We ran rev-vdW-DF2//r2SCAN+rVV10 on the etch step (*Si)SiI3 + H(g) → *Si• + SiHI3(g) (H• breaking the last Si-Si back bond) on Si(111) with one H bonded to every outermost Si atom (1.15 nm² cell) (remark: not checked against measurements) and found that its adsorption energy before reaction (negative if bound) is -0.08 eV, its reaction energy (from the separated reactants to the separated products) is -0.88 eV, its reaction energy (from the separated reactants to the adsorbed products, before desorption) is -1.33 eV and its desorption energy of the gaseous product is 0.45 eV.
We ran HSE06 ΔSCF on r2SCAN+rVV10 geometries on a C atom (in C2H6GaO3; bonded to 3 H and Ga) of the adsorbed product of the step O-GaMe2* + O3 → O-GaMe(CH2-OOOH)* (earlier: GaMe3 binds at O-H and loses Me as CH4) on α-cristobalite SiO2(101) surface with 4.9 single silanol groups per nm² (coverage 0.61 per nm²) (remark: not checked against measurements; the product may have lower forms) and found that its core-level C 1s binding-energy shift (relative to C bonded to 3 H and Ga in gaseous GaMe3) is -0.13 eV.